At the r2SCAN with the RPA's correction level, a neutral missing Pt atom (VPt) in intermetallic HfPt5Al in No. 123 shows a formation energy of a neutral Pt vacancy including the random phase approximation correction of 1.76 eV.